Simulation summary

quartz-type germanium(IV) oxide, aluminum replacing germanium
functional: DD-RSH-CAM
(0/1−) level relative to the valence band maximum: 3.52 eV
(0/1−) level's depth below the conduction band minimum: 5.04 eV

CoPd3Cu2(001) slab (P4/mmm), top layer Cu, then Pd and Cu
functional: r²SCAN
WF: 4.48 eV

Ba3Ca2Si2N6 (C2/c), silicon vacancy, growth conditions most conducive to defect formation
functional: r2SCAN with HSE06 band edges
E_f(q = +4, EF = E_VBM): 0.75 eV
E_f(q = +3, EF = E_VBM): 1.50 eV
E_f(q = +2, EF = E_VBM): 0.77 eV
E_f(q = +1, EF = E_VBM): 2.29 eV
E_f(q = -1, EF = E_VBM): 5.71 eV
E_f(q = -2, EF = E_VBM): 7.84 eV

ordered Ge0.4375Si0.5625 (Pm), hydrogen interstitial, growth conditions most conducive to defect formation
functional: r2SCAN with HSE06 band edges
formation energy with the Fermi level at midgap: 2.23 eV